{"formula": "lithium indium ditelluride", "sg": "P-3m1", "case": "P = 2 GPa", "xc": "revTPSS", "volume per atom [Å³/atom]": 25.4}
{"formula": "MoTiGe4", "sg": "Cmmm", "xc": "HSE06 hybrid DFT", "calculated bandgap energy [eV]": 0.00}
{"formula": "Rb4HClBr2", "sg": "P2/m", "case": "-2% axial strain in the [001] direction", "xc": "r²SCAN+D4", "calculated lowest direct band-gap energy E_dir [eV]": 4.240}
{"formula": "CrWVTa3", "sg": "Imm2", "xc": "DFT (PBEsol)", "mass per unit volume [g cm⁻³]": 14.83, "average nearest-neighbor distance [Å]": 2.673, "cell length a [Å]": 4.421, "b-axis length [Å]": 4.426, "lattice parameter c [Å]": 18.99, "mean bond length at the Ta site for 14-fold coordination [Å]": 2.908}
{"formula": "Al2MoNaF6", "sg": "Fm-3m", "xc": "HISS", "volume per atom [Å³/atom]": 15.7}
{"formula": "Co2Ba2OSe2F2", "sg": "I4/mmm", "xc": "r2SCAN meta-GGA", "volume per atom [Å³/atom]": 18.7}
{"formula": "Ti2Nb2CN", "sg": "Pm", "case": "in the unit cell of Hf2Ti2CN", "xc": "r²SCAN+D3(BJ)", "D(E) averaged from about 0.2 eV below to about 0.2 eV above EF [states/eV per atom]": 0.480}
{"formula": "HgSr2O2Cl2", "sg": "C2/m", "case": "+1% biaxial strain parallel to (001)", "xc": "B3PW91", "calculated lowest direct band-gap energy E_dir [eV]": 5.605}